First-principles data

Q: What does LDA give for CrZn3 (space group I4/mmm) (spins ferromagnetic)?
A: The total magnetic moment per atom is 0.58 Bohr magnetons per atom.

Q: What does SevenNet-l3i5 (machine-learned potential) give for BY (space group Cmcm)?
A: The cell volume per atom is 18.0 Å3/atom.